First-principles data

Calculations on the product adduct in the gas-phase ligand-exchange reaction of VOCl3 with Zn(C2H5)2 to give VO(C2H5)Cl2 and Zn(C2H5)Cl (spin singlet) with PBE0-D3(BJ)//ωB97X-D3(BJ) (remark: not checked against measurements) yield an enthalpy at 298 K with respect to the infinitely separated reactants of -90.5 kJ mol⁻¹.

Calculations on the product adduct in the gas-phase ligand-exchange reaction of WOCl4 with Al(CH3)3 to give WO(CH3)Cl3 and Al(CH3)2Cl (spin singlet) with r²SCAN-D4//ωB97X-D3(BJ) (remark: not checked against measurements) yield an enthalpy at 298 K with respect to the infinitely separated reactants of -129.9 kJ mol⁻¹.

With r²SCAN-D4//ωB97X-D3(BJ), we obtain for a ligand-exchange intermediate for MoO2I2(g) + BH3(g) → MoH(O)2I(g) + BH2I(g) (singlet, whose only reacting bonds are the old Mo-I and the new Mo-H, off the path) (remark: not checked against measurements) an enthalpy at 298 K with respect to the infinitely separated reactants of -100.8 kJ mol⁻¹.

Calculations on the reactant complex of the gas-phase reaction HfCp2Cl2 + cyclo[OSiH2OSiH2] → Hf(OSiH2OSiH2Cl)Cp2Cl (singlet; second reactant: a molecular model of a siloxane ring of two Si; surface modeled: silica) with r²SCAN-D4//ωB97X-D3(BJ) (remark: not checked against measurements) yield an enthalpy at 298 K with respect to the infinitely separated reactants of -43.3 kJ mol⁻¹.

With PW6B95-D3(BJ)//ωB97X-D3(BJ), we obtain for the reactant complex of the gas-phase reaction Si(CH3)3(NHSi(CH3)3) + cyclo[OSiH2OSiH2] → Si(CH3)3(NHSiH2OSiH2OSi(CH3)3) (singlet; second reactant: a molecular model of a siloxane ring of two Si; surface modeled: silica) (remark: not checked against measurements) an enthalpy at 298 K with respect to the infinitely separated reactants of -26.7 kJ mol⁻¹.

With PBE0-D3(BJ)//ωB97X-D3(BJ), we obtain for the product adduct in the gas-phase ligand-exchange reaction of Ta(CH3O)5 with AlH3 to give TaH(CH3O)4 and AlH2(CH3O) (spin singlet) (remark: not checked against measurements) an enthalpy at 298 K with respect to the infinitely separated reactants of -185.1 kJ mol⁻¹.

Calculations on the product adduct in the gas-phase ligand-exchange reaction of MoO2I2 with AlH(CH3)2 to give MoH(O)2I and Al(CH3)2I (spin singlet) with r²SCAN-D4//ωB97X-D3(BJ) (remark: not checked against measurements) yield an enthalpy at 298 K with respect to the infinitely separated reactants of -155.0 kJ mol⁻¹.

With r²SCAN-D4//ωB97X-D3(BJ), we obtain for the reactant complex of the gas-phase reaction Hf(CH3O)3Cp + cyclo[OSiH2OSiH2OSiH2] → Hf(OSiH2OSiH2OSiH2(cyclo[CHCHCHCHCH]))(CH3O)3 (singlet; second reactant: a molecular model of a siloxane ring of three Si; surface modeled: silica) (remark: not checked against measurements) an enthalpy at 298 K with respect to the infinitely separated reactants of -53.5 kJ mol⁻¹.

Calculations on an intermediate of the gas-phase ligand exchange Ir(C2H4)2Cp + AlH3 → IrH(C2H4)2 + AlH2Cp (singlet state, old and new bonds both present) with PBE0-D3(BJ)//ωB97X-D3(BJ) (remark: not checked against measurements) yield an enthalpy at 298 K with respect to the infinitely separated reactants of -84.3 kJ mol⁻¹.

With PBE0-D3(BJ)//ωB97X-D3(BJ), we obtain for a ligand-exchange intermediate for TiCl4(g) + AlH(CH3)2(g) → TiHCl3(g) + Al(CH3)2Cl(g) (singlet state, old and new bonds both present) (remark: not checked against measurements) an enthalpy at 298 K with respect to the infinitely separated reactants of -88.5 kJ mol⁻¹.

Calculations on the reactant complex of the gas-phase reaction HfCpCl3 + Si(OCH3)(OSiH3)3 → Hf(CH3O)CpCl2 + SiCl(OSiH3)3 (singlet; second reactant: a molecular model of a methoxy group; surface modeled: silica) with PW6B95-D3(BJ)//ωB97X-D3(BJ) (remark: not checked against measurements) yield an enthalpy at 298 K with respect to the infinitely separated reactants of -82.2 kJ mol⁻¹.

Calculations on the reactant complex (RC) for gas-phase formation of MoO(OSi(NH2)3)(NH2)Br2 from MoO2Br2 and Si(NH2)4 (singlet; second reactant: a molecular model of an amino group; surface modeled: silicon nitride) with r²SCAN-D4//ωB97X-D3(BJ) (remark: not checked against measurements) yield an enthalpy at 298 K with respect to the infinitely separated reactants of -92.7 kJ mol⁻¹.

With PBE0-D3(BJ)//ωB97X-D3(BJ), we obtain for the pre-reactive complex for gas-phase ligand exchange between MoO2F2 and AlH3 to form MoH(O)2F and AlH2F (spin singlet) (remark: not checked against measurements) an enthalpy at 298 K with respect to the infinitely separated reactants of -128.3 kJ mol⁻¹.

Calculations on the product adduct in the gas-phase ligand-exchange reaction of Zn(C2H5)2 with AlH3 to give ZnH(C2H5) and AlH2(C2H5) (spin singlet) with ωB97M-V//ωB97X-D3(BJ) (remark: not checked against measurements) yield an enthalpy at 298 K with respect to the infinitely separated reactants of -119.7 kJ mol⁻¹.

Calculations on the product complex of the gas-phase silylation Rh(hfac)(CO)2 + SiH4 → Rh(SiH3)(CO)2 + Hhfac (singlet; Hhfac: hexafluoroacetylacetone (enol), hfac: hexafluoroacetylacetonate) with ωB97M-V//ωB97X-D3(BJ) (remark: not checked against measurements) yield an enthalpy at 298 K with respect to the infinitely separated reactants of 36.2 kJ mol⁻¹.

With ωB97M-V//ωB97X-D3(BJ), we obtain for the product complex of the gas-phase ligand exchange Ir(acac)(CO)2 + AlH3 → IrH(CO)2 + AlH2(acac) (singlet; acac: acetylacetonate) (remark: not checked against measurements) an enthalpy at 298 K with respect to the infinitely separated reactants of -142.8 kJ mol⁻¹.

Calculations on the product adduct in the gas-phase ligand-exchange reaction of WCl5 with Zn(C2H5)2 to give W(C2H5)Cl4 and Zn(C2H5)Cl (multiplicity: doublet) with PBE0-D3(BJ)//ωB97X-D3(BJ) (ωB97X-V for some structures) (remark: not checked against measurements; strong spin-orbit coupling is left out) yield an enthalpy at 298 K with respect to the infinitely separated reactants of -148.9 kJ mol⁻¹.

With PW6B95-D3(BJ)//ωB97X-D3(BJ) (ωB97X-V for some structures), we obtain for the product complex for WF6 + Si(OSiH3)3 → WF5 + SiF(OSiH3)3 in the gas phase (doublet; second reactant: a molecular model of an E′ centre, which is a threefold Si with an unpaired electron; surface modeled: silica) (remark: not checked against measurements; strong spin-orbit coupling is left out) an enthalpy at 298 K with respect to the infinitely separated reactants of -293.2 kJ mol⁻¹.

Calculations on the product complex of the gas-phase protolysis Al(N(CH3)2)3 + HCl → Al(N(CH3)2)2Cl + HN(CH3)2 (spin singlet) with r²SCAN-D4//ωB97X-D3(BJ) (remark: not checked against measurements) yield an enthalpy at 298 K with respect to the infinitely separated reactants of -208.6 kJ mol⁻¹.

Calculations on the reactant complex of the gas-phase abstraction Ru(PhEt)(chd) + OH → Ru(cyclo[C(CH2CH2)CHCHCHCHCH])(chd) + H2O (doublet; PhEt: ethylbenzene, chd: 1,3-cyclohexadiene) with PBE0-D3(BJ)//ωB97X-D3(BJ) (remark: not checked against measurements) yield an enthalpy at 298 K with respect to the infinitely separated reactants of -124.6 kJ mol⁻¹.

Calculations on the reactant complex (RC) for the abstraction Ga(CH3)3(g) + CH3(g) → Ga(CH2)(CH3)2(g) + CH4(g) (multiplicity: doublet) with PW6B95-D3(BJ)//ωB97X-D3(BJ) (remark: not checked against measurements) yield an enthalpy at 298 K with respect to the infinitely separated reactants of -18.2 kJ mol⁻¹.

Calculations on the product complex of the gas-phase ligand exchange Ti(CH3)2Cp2 + AlH3 → TiH(CH3)Cp2 + AlH2(CH3) (spin singlet) with PBE0-D3(BJ)//ωB97X-D3(BJ) (remark: not checked against measurements) yield an enthalpy at 298 K with respect to the infinitely separated reactants of -129.4 kJ mol⁻¹.

With PW6B95-D3(BJ)//ωB97X-D3(BJ), we obtain for the product adduct in the gas-phase ligand-exchange reaction of Rh(CH2CHCH2)3 with SiH2I2 to give Rh(CH2CHCH2)2I and SiH2ICH2CHCH2 (spin singlet) (remark: not checked against measurements) an enthalpy at 298 K with respect to the infinitely separated reactants of -60.8 kJ mol⁻¹.

Calculations on the product complex of the gas-phase reaction Hf(CH3O)3Cp + Si(OH)(NH2)3 → Hf(OSi(NH2)3)(CH3O)2Cp + CH3OH (singlet; second reactant: a molecular model of a silanol on nitride; surface modeled: silicon nitride) with PW6B95-D3(BJ)//ωB97X-D3(BJ) (remark: not checked against measurements) yield an enthalpy at 298 K with respect to the infinitely separated reactants of -72.3 kJ mol⁻¹.

Calculations on the pre-reaction complex of the gas-phase reaction SiCl3(CH2CH2CH3) + Si(O)(OSiH3)3 → SiCl3(CH2CHCH3) + Si(OH)(OSiH3)3 (doublet; second reactant: a molecular model of a non-bridging oxygen, which is an Si-O radical; surface modeled: silica) with r²SCAN-D4//ωB97X-D3(BJ) (remark: not checked against measurements) yield an enthalpy at 298 K with respect to the infinitely separated reactants of -24.8 kJ mol⁻¹.

With ωB97M-V//ωB97X-D3(BJ), we obtain for an intermediate of the gas-phase ligand exchange Ir(Me-amd)(CO)2 + BH3 → IrH(CO)2 + BH2N(C(CH3)(NCH3))(CH3) (singlet, with both the old and the new bonds; Me-amd: N,N'-dimethylacetamidinate) (remark: not checked against measurements) an enthalpy at 298 K with respect to the infinitely separated reactants of -226.9 kJ mol⁻¹.

Calculations on the pre-reactive complex for gas-phase ligand exchange between NbBr5 and Al(CH3)3 to form Nb(CH3)Br4 and Al(CH3)2Br (spin singlet) with PW6B95-D3(BJ)//ωB97X-D3(BJ) (remark: not checked against measurements) yield an enthalpy at 298 K with respect to the infinitely separated reactants of -32.8 kJ mol⁻¹.

With r²SCAN-D4//ωB97X-D3(BJ), we obtain for the product adduct in the gas-phase ligand-exchange reaction of Zn(C2H5)2 with AlI3 to give Zn(C2H5)I and Al(C2H5)I2 (spin singlet) (remark: not checked against measurements) an enthalpy at 298 K with respect to the infinitely separated reactants of -142.8 kJ mol⁻¹.

With r²SCAN-D4//ωB97X-D3(BJ), we obtain for the reactant complex of the gas-phase protolysis Cu(iPr-amd) + HCl → CuCl + HiPr-amd (singlet; HiPr-amd: N,N'-diisopropylacetamidine, iPr-amd: N,N'-diisopropylacetamidinate) (remark: not checked against measurements) an enthalpy at 298 K with respect to the infinitely separated reactants of -78.2 kJ mol⁻¹.

With PBE0-D3(BJ)//ωB97X-D3(BJ), we obtain for the reactant complex of the gas-phase ligand exchange WH2Cp2 + Al(CH3)3 → WH2(CH3)Cp + Al(CH3)2Cp (spin singlet) (remark: not checked against measurements) an enthalpy at 298 K with respect to the infinitely separated reactants of -69.3 kJ mol⁻¹.

With ωB97M-V//ωB97X-D3(BJ), we obtain for an intermediate of the gas-phase oxidative addition CuI + H2 → CuH2I (singlet, with both the old and the new bonds) (remark: not checked against measurements) an enthalpy at 298 K with respect to the infinitely separated reactants of -53.8 kJ mol⁻¹.

Calculations on the gas-phase adduct of Nb(CH3)3Cl2 with HCl preceding protonolysis to Nb(CH3)2Cl3 and CH4 (spin singlet) with PW6B95-D3(BJ)//ωB97X-D3(BJ) (remark: not checked against measurements) yield an enthalpy at 298 K with respect to the infinitely separated reactants of -12.5 kJ mol⁻¹.